| compound | symmetry | system | functional | remark | result |
|---|---|---|---|---|---|
| a free-standing (011) film of 8 cation layers cut from polar orthorhombic (Pca21) Hf0.5Zr0.5O2 | - | polar axis c, Hf and Zr in alternate planes, in-plane lattice relaxed, with areas as cut, with 1 × (OH⁻ added on the positive face and H⁺ added on the negative face) per 37 Å² cell | r2SCAN+rVV10 | not checked against measurements | out-of-plane distance between metal-ion layers 7 and 8, numbered from the positively poled face 1.628 Å |
| Al_4/GaAs(110) (clean surface) | - | not reacted with the substrate | PBEsol | the same calculation in r2SCAN+rVV10 missed its lab check; may include a change of the surface itself; the flat form isn't level | energy of the heaped or upright form less the flat-lying form 0.01 eV |
| α-quartz GeO2 | P3121 | interstitial Mg | HSE06 | - | closest magnesium–oxygen distance, charge state +2 2.04 Å; closest magnesium–oxygen distance, charge state 0 1.84 Å |
| substrate-free HfO<sub>2</sub> film with a thickness of 8 cation layers, cut parallel to the (011) plane of the polar Pca21 crystal | - | polar axis ∥ c, double-sided H<sub>2</sub>O adsorption at 5 per 37 Å² per face | r2SCAN+rVV10 | the same calculation in HSE06 missed its lab check; some molecules are loosely bound and turn easily; sensitive to the arrangement of H; the k-mesh can miss a band edge | ionisation energy from the bulk band edge (polarisation's positive face) 5.01 eV; ionisation potential from the bulk valence band maximum at the negatively polarised face 7.51 eV |
| AlZr<sub>3</sub> | Pm-3m | - | HSE06 | not checked against measurements | S<sub>F</sub>, summed over both spins 20.9 Å⁻²; average carrier speed at the Fermi level 4.69 ×10⁵ m/s; electronic density of states at the Fermi energy, N(E<sub>F</sub>) 0.591 states/(eV atom) |
| the aqueous cleavage of the In-O bond of [In(OH)3-OSi(OH)3]⁻ (a cluster model of a silicate of In) by H2O2 (keeping its O-O bond) | - | 3 further explicit waters, etchant at 1 mol/L, a path on which the metal first binds the new group | LC-ωPBE-D3(BJ)/SMD//B3LYP-D4 | this method missed its lab check; includes the metal's uptake of water; the metal may hold too few waters; forms with a further bridge, which can be much lower, were left out | ΔG<sub>RC</sub> relative to isolated reactants (T = 25 °C) -2.9 kJ mol⁻¹; activation free energy from the separated reactants to the first transition state (In–O bond formation) at 25 °C 4.6 kJ mol⁻¹; free energy of intermediate 1 (bond not yet cleaved, new ligand other than water bound to the metal) at 25 °C with respect to the separated reactants 4.0 kJ mol⁻¹; G<sub>rel</sub> of the 2nd TS (2 H transfers, T = 25 °C, zero at isolated reactants) 33.1 kJ mol⁻¹; ΔG of the second intermediate vs. separated reactants (bond intact, new ligand other than H2O on the metal, 25 °C) 26.2 kJ mol⁻¹; G(TS3, In-O breaking) − ΣG(isolated reactants) at 25 °C 32.2 kJ mol⁻¹ |
| the aqueous cleavage of the Si-O bond of Si(CH3)(OH)2-OSiH3 (a cluster model of a low-k organosilicate) by HF with HCl | - | 3 further explicit waters, etchant at 1 mol/L, its parts already together, associative path | PBE0-D3(BJ)/SMD//B3LYP-D4 | this method missed its lab check | ΔG<sub>RC</sub> relative to isolated reactants (T = 25 °C) 8.6 kJ mol⁻¹; ΔG‡(TS1) relative to separated reactants (Si–F formation + 2 H transfers, 25 °C) 64.7 kJ mol⁻¹; relative Gibbs energy of intermediate 1 (adduct, 25 °C, separated reactants = 0) 33.2 kJ mol⁻¹; TS2 free energy referenced to the free reactants (H-transfer step, T = 25 °C) 60.2 kJ mol⁻¹; ΔG(separated reactants → adduct Int2) at 25 °C 51.6 kJ mol⁻¹; Gibbs free energy of TS3 (Si-O bond cleavage and H transfer) relative to the separated reactants at 25 °C 58.9 kJ mol⁻¹ |
| bare Ir(111) | - | C atom (bonded to 2 F and C, and to Ir of the surface; one of 2 alike) of intact adsorbed hexafluorobutadiene, coverage 0.98 per nm² | RPBE ΔSCF on r2SCAN+rVV10 geometries | not checked against measurements | work-function-corrected C 1s BE shift (adsorbate-free surface Φ added) relative to C bonded to 2 F and C in gas-phase C<sub>4</sub>F<sub>6</sub> -3.19 eV |
| RuAl (CsCl structure) Σ3 (111)[1-10] STGB containing Cl substituted for Al | - | with 1.62 solute atoms per square nanometre | PBEsol | not checked against measurements | segregation energy relative to the equivalent site in bulk RuAl (negative if bound), most stable site -0.96 eV |
| Co-doped antipolar orthorhombic Pbca Hf<sub>0.5</sub>Zr<sub>0.5</sub>O<sub>2</sub> with 9.38% Co on the cation sites and 4.69% charge-compensating O vacancies on the O sites | - | σ = 0, single SQS configuration, Zr<sub>15</sub>Hf<sub>14</sub>Co<sub>3</sub>O<sub>61</sub> | r2SCAN+rVV10 | - | CN_eff(O) 3.4; average bond length of O 2.129 Å |
| the gas-phase reaction Cd(OiPr)2 → Cd(OiPr) + OiPr | - | - | PBE0-D3(BJ) | not checked against measurements | bond strength as the dissociation enthalpy at T = 298 K 271.9 kJ mol⁻¹; molar reaction entropy Δ_rS_m at 298 K and 1 bar 185 J/(mol K) |
| an isolated pair of neutral B and P atoms | - | lowest electronic state found, relative to the separate atoms | scalar-relativistic MP2 | not checked against measurements | interaction energy ΔE<sub>int</sub> at 1.4 Å -1.011 eV; interaction energy ΔE<sub>int</sub> at 1.5 Å -2.093 eV |